Simulation summary

the gas-phase protolysis SiHF2N(CH3)2 + HF → SiF3N(CH3)2 + H2; PBE0-D3(BJ)//ωB97X-D3(BJ) (remark: the same calculation in ωB97M-V missed its lab check on activation energies); enthalpic barrier at 298 K from infinitely separated reactants along the singlet reaction path: 97.3 kJ/mol
the gas-phase protolysis Ta(CH3)(OH)2Cl2 + H2O → Ta(OH)3Cl2 + CH4; PW6B95-D3(BJ)//ωB97X-D3(BJ) (remark: the same calculation in ωB97M-V missed its lab check on activation energies); enthalpic barrier at 298 K from infinitely separated reactants along the singlet reaction path: 19.0 kJ/mol